HSE06 hybrid DFT run on 3R-MoS2 in R3m, Cr on Mo's site finished: shortest Cr–S bond length, q = 0 = 2.32 angstrom, Cr dopant offset from the lattice site at q = 0 = 0.00 angstrom, shortest Cr–S bond length, q = -1 = 2.31 angstrom, Cr dopant offset from the lattice site at q = -1 = 0.12 angstrom, shortest Cr–S bond length, q = -2 = 2.32 angstrom, Cr dopant offset from the lattice site at q = -2 = 0.13 angstrom